Computed values

## LaNiPN [#129], (100)-oriented surface, terminated by LaNiPN over LaNiPN
r2SCAN results
direction-averaged surface stress (tensile positive): 0.9 N/m

## TaRuP [#62], (100)-oriented surface, terminated by P over Ru
r2SCAN results
direction-averaged surface stress (tensile positive): 1.4 N/m

## Zr₂N [#136], (001)-oriented surface, terminated by Zr₂N over Zr₂N
r2SCAN results
direction-averaged surface stress (tensile positive): 0.9 N/m

## Heusler Ni₂ZnGe, (100)-oriented surface, terminated by half a layer of Ni over ZnGe
r2SCAN results
direction-averaged surface stress (tensile positive): 1.3 N/m

## Ta₄Rh₅ [#139], (301)-oriented surface, terminated by Ta over Ta₂Rh₅
r2SCAN results
direction-averaged surface stress (tensile positive): 3.8 N/m

## ZnTi₆N₄ [#63], (130)-oriented surface, terminated by half a layer of Zn over 3 Ti
r2SCAN results
direction-averaged surface stress (tensile positive): 3.0 N/m

## BaMoO₃(SeO₃) [#14], (11-1)-oriented surface, terminated by O over BaOSe and O
r2SCAN results
direction-averaged surface stress (tensile positive): 0.3 N/m

## ZrNi4Sn [F-43m], (100) surface, ending in half a plane of Zr over 2 Ni
r2SCAN results
direction-averaged surface stress (tensile positive): 1.9 N/m

## WFeB [#62], (210)-oriented surface, terminated by B over W
r2SCAN results
direction-averaged surface stress (tensile positive): 3.0 N/m

## petříčekite (CuSe₂), (010)-oriented surface, terminated by Se over Cu
r2SCAN results
direction-averaged surface stress (tensile positive): 1.6 N/m

## Ba2CaF6 [Immm], (110) surface, ending in F over 2 F
r2SCAN results
direction-averaged surface stress (tensile positive): 1.1 N/m

## SmPtSn [#62], (101)-oriented surface, terminated by Sm₂Pt over Sn
r2SCAN results
direction-averaged surface stress (tensile positive): 0.1 N/m

## Cu2In2Te3S [C2], (001) surface, ending in half a plane of Te over Cu
r²SCAN+rVV10 results
direction-averaged surface stress (tensile positive): 0.1 N/m

## VP₂ [#12], (100)-oriented surface, terminated by P over P and V
r2SCAN results
direction-averaged surface stress (tensile positive): 0.4 N/m

## Sr₅YSe₆ [#12], (10-1)-oriented surface, terminated by Se over Sr₅YSe₄
r²SCAN+rVV10 results
direction-averaged surface stress (tensile positive): 0.8 N/m

## ErSF [#129], (001)-oriented surface, terminated by S over Er
r2SCAN results
remark: 4f levels left out
direction-averaged surface stress (tensile positive): 3.5 N/m

## Sn(SCN)F [#62], (011)-oriented surface, terminated by S over C
r²SCAN+rVV10 results
direction-averaged surface stress (tensile positive): 0.2 N/m

## Bi2O2S [Pnnm], (110) surface, ending in Bi over O
r2SCAN results
direction-averaged surface stress (tensile positive): 0.6 N/m